At the RPBE on r²SCAN+rVV10 geometries level, (001)-oriented polar orthorhombic HfO2 (space group Pca2_1) between short-circuited nitrogen-terminated ZrN(111) electrodes (8 cation monolayers, rocksalt ZrN epitaxially strained to the ferroelectric, atomically sharp interfaces, monodomain, P referenced to the Fm-3m fluorite phase) (remark: the same calculation in HSE06 missed its lab check; the electrode is strained by up to 6.9%; an electrode reconstructed) shows a Φ_p (P pointing toward the interface) of 0.85 eV.
According to TASK on r²SCAN+rVV10 geometries, a shorted capacitor of polar (Pca21) Hf0.5Zr0.5O2 (001) between Ir(111) electrodes (8 cation planes thick, ordered alloy, fcc Ir strained to fit the film, abrupt single-domain model, polarization counted from cubic fluorite) (remark: the same calculation in HSE06 missed its lab check; the electrode is strained by up to 6.7%) has a Φ_p (P pointing toward the interface) of 1.67 eV.